Calculated properties

At the r2SCAN level, SrGa in Cmcm shows a calculated E_gap of 0.00 eV. According to HSE06, SiS2 in Pna21 has a calculated E_gap of 4.18 eV. According to r2SCAN, Pt2Zn2Ga in P-3m1 has a calculated E_gap of 0.00 eV. According to HSE06, ZrAs2Se in P4mm has a calculated E_gap of 0.00 eV.